Simulation summary

Compound	Symmetry	Case	Method	Remark	Result	lab value
delafossite CuYO<sub>2</sub>	R-3m, rhombohedral	Y-site Hf, 1 of 7 replaced	r²SCAN	-	a-axis lattice constant 3.509 Å; c lattice constant 16.90 Å; average nearest-neighbor distance at the 6-coordinate dopant site 2.112 Å; lattice volume change on a per-atom basis -1.905 %	-
BiAgMg(110) surface	F-43m, cubic	7.0 Å thick film	PET-OMat-S (machine-learned potential)	-	surface energy 0.4 J/m²	-
TaCu3	P4/mmm	neutral Cu vacancy (8-fold site), 32-atom cell	r²SCAN	-	average outward displacement of the defect's nearest neighbors -0.095 Å; largest displacement of a host atom 0.095 Å	-
Nb<sub>2</sub>FeO<sub>6</sub>(001) surface	C2/m, monoclinic	11.9 Å thick film	r²SCAN	-	ionization potential 3.7 eV	-
Zn<sub>2</sub>AuLaGe	I4mm, tetragonal	Au-site Ag, 1 of 5 replaced	PBEsol	-	N(E) within ~0.4 eV of E<sub>F</sub> 0.388 states/eV per atom	-
Ga<sub>3</sub>Co<sub>2</sub>Sc	Cmcm, orthorhombic	-	vdW-DF-cx	-	E<sub>form</sub> -0.4 eV per atom	-
delta′-Ti<sub>2</sub>N	-	Ti-site Au, 1 of 20 replaced	BEEF-vdW	-	N(E) within ~0.4 eV of E<sub>F</sub> 0.579 states/eV per atom	-
SrPtGa3	Cmcm	(100) surface, 9.4 Å film	r²SCAN	-	surface energy 1.2 J/m²	-
CoNbTe<sub>2</sub>	P3m1, trigonal	2D slab, 1 layer thick	LAK	doubtful: it includes the strain energy of another functional's geometry	E<sub>form</sub> -0.3 eV per atom	-
Ga<sub>2</sub>InTeSSe	Cm, monoclinic	-	r²SCAN+D3(BJ)	-	ρ 4.947 g/cm³; average nearest-neighbour interatomic distance 2.469 Å; a-axis lattice constant 17.16 Å; lattice constant b 3.904 Å; c lattice constant 10.32 Å; interaxial angle β in the conventional cell 106.9 deg	-
MgAs<sub>2</sub>P<sub>2</sub>	P2<sub>1</sub>/c, monoclinic	-	HSE06	-	E<sub>form</sub> -0.3 eV per atom	-
Au<sub>2</sub>Ba<sub>8</sub>P(010) surface	C2/m, monoclinic	9.9 Å thick film	PBEsol	-	work function 2.2 eV	-
K2TaNbO6	Cm	neutral O vacancy (site 4 of 4), 30-atom cell	PBEsol	-	calculated largest spacing between adjacent energy levels near the Fermi level 1.841 eV; calculated highest occupied to lowest unoccupied eigenvalue gap 0.000 eV	undoped KTa0.5Nb0.5O3 (alloy): band gap = 3.6 eV
PdNbSi(010) surface	Pnma, orthorhombic	7.5 Å thick film	optB88-vdW	-	work function 4.6 eV	-
Ni<sub>2</sub>Co<sub>4</sub>Fe(11-20) surface	R3m, rhombohedral	6.1 Å thick film	LDA	doubtful: it includes the strain energy of another functional's geometry	surface energy 3.5 J/m²	-
La<sub>3</sub>NOS<sub>2</sub>	C2/m, monoclinic	-	PBEsol	doubtful	directionally averaged hole effective mass (harmonic mean) 2.739 m_0	-